DFT results

1. vacuum-separated HfO₂ (011) slab containing 8 cation planes and constructed from the non-centrosymmetric orthorhombic structure (space group Pca2_1), polar axis along c, 3 O replaced by NH on each surface per 37 Å² cell: HSE06 on r²SCAN+rVV10 geometries (remark: not checked against measurements; sensitive to the arrangement of H) E_vac at the face with positive polarisation charge referenced to E_vac at the face with negative polarisation charge -1.38 eV
2. a free-standing (011) film of 8 cation layers cut from polar orthorhombic (Pca21) Hf0.5Zr0.5O2, polar axis c, Hf and Zr in alternate planes, in-plane lattice relaxed, with areas as cut, with 1 × (OH⁻ added on the positive face and H⁺ added on the negative face) per 37 Å² cell: PBEsol on r²SCAN+rVV10 geometries (remark: not checked against measurements; sensitive to the arrangement of H) E_vac at the face with positive polarisation charge referenced to E_vac at the face with negative polarisation charge 0.88 eV
3. vacuum-separated ZrO₂ (101) slab containing 8 cation planes and constructed from the non-centrosymmetric orthorhombic structure (space group Pca2_1), polar axis along c, 2 O per surface replaced by 2 F each, per 37 Å² cell: LDA on r²SCAN+rVV10 geometries (remark: not checked against measurements; it may have no barrier to the lower form; only metastable) E_vac at the face with positive polarisation charge referenced to E_vac at the face with negative polarisation charge -2.27 eV